We ran r²SCAN+rVV10 on a freestanding (010)-oriented Hf0.5Zr0.5O2 thin film 4 cation layers thick, cut from the ferroelectric orthorhombic Pca2_1 phase (polar axis c, Hf and Zr in alternate planes, with 2 × (O replaced by 2 F) on each face per 27 Å² cell) (remark: not checked against measurements; it may have no barrier to the lower form; only metastable) and found that its bulk-normalized polar displacement at the slab center (component along the bulk polarization) is 114 %, its magnitude of the in-plane cation–anion polar displacement at the film center is 0.329 angstrom and its magnitude of the relative cation–anion displacement along the surface normal in the middle of the slab is 0.029 angstrom.